Simulation summary

According to HSE06, the point defect Ga(Zn) in ZnNi2Se4 (I41/amd, no. 141) (on 1 of 4 sublattice sites) has an electronic density of states near the Fermi level (within about 0.4 eV) of 0.512 states/eV per atom. According to HSE06, La2RhNiB2N2 (P-4m2, no. 115) has an electronic density of states near the Fermi level (within about 0.4 eV) of 0.224 states/eV per atom, a Voigt–Reuss–Hill shear modulus of 82.39 GPa, a Young's modulus (Voigt–Reuss–Hill average) of 212.7 GPa, a C11 of 256.4 GPa, a C12 of 116.2 GPa and a C13 of 122.1 GPa. According to PBEsol, MoPd2 (Immm, no. 71) has an electronic density of states near the Fermi level (within about 0.4 eV) of 0.656 states/eV per atom. At the r2SCAN+SOC level, the neutral point defect Vac(Te) (site 1 of 4) in TiMo3Te8 (P-6m2, no. 187) (36-atom simulation cell) shows an electronic density of states near the Fermi level (within about 0.4 eV) of 0.338 states/eV per atom.